Computed values

* hexagonal W₃BaN₆ (P6̄2m): DFT (r2SCAN) volume per atom 15 A^3/atom
* K2PtC2 (P-3m1), (10-10) surface: DFT (r2SCAN) E_surf 0.3 J/m2
* monoclinic SnW₁₀Ta₅CsSb₂ (C2/m): r2SCAN+rVV10 E_form -0.1 eV/atom
* monoclinic NbFeYCaO₆ (P2₁): hybrid DFT (HSE06) calculated lowest direct bandgap 2.64 eV, calculated fundamental gap including spin–orbit effects 2.48 eV